{"compound": "VMn3Te8", "system": "neutral V-on-Mn antisite in a sheet, 36-atom cell", "method": "r²SCAN+rVV10", "remark": "doubtful: the moment doesn't fit the electron count, so bands are partly filled on this k-mesh", "total magnetic moment per cell [Bohr magnetons]": 29.8, "maximum local spin moment [Bohr magnetons]": 3.645}
{"compound": "yttrium ruthenium oxide (YRuO4)", "space_group": "P2_1/c, No. 14", "system": "(001) face, 3.6-Å-thick slab", "method": "HSE06 hybrid DFT", "near-Fermi-level density of states (DOS, window half-width ≈ 0.2 eV) [states/eV per atom]": 0.309}